Q: What does r2SCAN meta-GGA give for Ti$_{3}$LiN$_{4}$ (C2/m, monoclinic)?
A: The net moment is 0.00 μB/atom.

Task: estimate the r2SCAN meta-GGA result for AlB2-type tungsten diboride (P6/mmm, hexagonal).
Answer: net moment 0.00 μB/atom

Task: estimate the GGA-PBEsol result for rhombohedral Ni3InPbS2 (R-3m, No. 166).
Answer: net moment 0.00 μB/atom

Q: What does vdW-DF-cx give for PtPdTe$_{2}$ (R3m, rhombohedral)?
A: The net moment is 0.00 μB/atom.

Q: What does r2SCAN+rVV10 give for CaAu (Cmcm)?
A: The net moment is 0.00 μB/atom.

Q: What does DFT-LDA give for CsKAu (Pnma)?
A: The net moment is 0.00 μB/atom.

Task: estimate the r2SCAN meta-GGA result for tetragonal CoTaO4 (I4_1md, No. 109).
Answer: net moment 0.00 μB/atom

Task: estimate the r2SCAN meta-GGA result for PtNb$_{2}$ (Cmmm, orthorhombic).
Answer: net moment 0.00 μB/atom

Task: estimate the r2SCAN+rVV10 result for NaCdP (P63/mmc).
Answer: net moment 0.00 μB/atom

Q: What does r2SCAN meta-GGA give for In$_{2}$La (P6/mmm, hexagonal)?
A: The net moment is 0.00 μB/atom.

Q: What does r2SCAN+rVV10 give for RbMgI3 (P63/mmc)?
A: The net moment is 0.00 μB/atom.

Q: What does r2SCAN+rVV10 give for PdRhBa$_{2}$I (P$\bar{6}$m2, hexagonal)?
A: The net moment is 0.00 μB/atom.

Task: estimate the r2SCAN+rVV10 result for ZnTl$_{2}$Te$_{2}$ (Ibam, orthorhombic).
Answer: net moment 0.00 μB/atom

Q: What does r2SCAN meta-GGA give for YbGa (Pm-3m)?
A: The net moment is 0.00 μB/atom.

Q: What does r2SCAN meta-GGA give for RbNb3S6 (P-3m1) (remark: the magnetic order is undecided)?
A: The net moment is 0.02 μB/atom.

Task: estimate the r2SCAN+rVV10 result for KAgPo (P4/nmm).
Answer: net moment 0.00 μB/atom

Q: What does r2SCAN meta-GGA give for GaPdLu (Pnma, orthorhombic)?
A: The net moment is 0.00 μB/atom.

Q: What does r2SCAN meta-GGA give for Ta$_{2}$O$_{3}$Cl$_{4}$ (Pnma, orthorhombic)?
A: The net moment is 0.00 μB/atom.

Q: What does HSE06 hybrid DFT give for HgBF$_{4}$ (C2/m, monoclinic)?
A: The net moment is 0.00 μB/atom.

Task: estimate the r2SCAN meta-GGA result for ordered Ta$_{0.5}$Nb$_{0.5}$Re (Fm$\bar{3}$m, cubic).
Answer: net moment 0.00 μB/atom

Q: What does r2SCAN+rVV10 give for MgCa$_{5}$P$_{4}$ (P2$_{1}$/m, monoclinic)?
A: The net moment is 0.00 μB/atom.

Task: estimate the r2SCAN+rVV10 result for BeTi2N3 (P63mc).
Answer: net moment 0.00 μB/atom

Task: estimate the r2SCAN meta-GGA result for CuPd$_{2}$LiH (P3m1, trigonal).
Answer: net moment 0.00 μB/atom

Q: What does r2SCAN meta-GGA give for Ir$_{5}$TiSc$_{2}$B$_{2}$ (P4/mbm, tetragonal)?
A: The net moment is 0.00 μB/atom.

Task: estimate the r2SCAN meta-GGA result for GaCuGeS$_{4}$ (I$\bar{4}$, tetragonal).
Answer: net moment 0.00 μB/atom

Task: estimate the r2SCAN meta-GGA result for LaPuZn2 (P4/mmm).
Answer: net moment 0.00 μB/atom

Q: What does DFT-LDA give for Hf$_{4}$SbTe$_{3}$ (P$\bar{6}$m2, hexagonal)?
A: The net moment is 0.00 μB/atom.

Task: estimate the r2SCAN meta-GGA result for ScMo3C4 (Pm-3m).
Answer: net moment 0.00 μB/atom

Task: estimate the r2SCAN+D4 result for BiLiSeS (Cmc2$_{1}$, orthorhombic).
Answer: net moment 0.00 μB/atom

Task: estimate the r2SCAN meta-GGA result for NaScSe$_{2}$O$_{6}$ (Pnma, orthorhombic).
Answer: net moment 0.00 μB/atom

Q: What does optB86b-vdW give for WNbHSe$_{4}$ (P$\bar{6}$m2, hexagonal)?
A: The net moment is 0.00 μB/atom.

Q: What does r2SCAN meta-GGA give for matlockite-type BaIF (P4/nmm)?
A: The net moment is 0.00 μB/atom.